Compound	Space group	System	Method	Remark	Result
SnBiSbTe4	R3m	two-dimensional structure, 1 layer	revTPSS	doubtful	electron affinity 4.3 eV
AlCu	R-3m	Fe atom occupying a Cu lattice site, 1 in 16	LDA	-	density of states within about 0.4 eV of the Fermi level 0.370 states/eV per atom; spin polarisation near the Fermi level -6.94 %; net spin moment of the cell 0.905 μB; largest spin moment on one atom 0.927 μB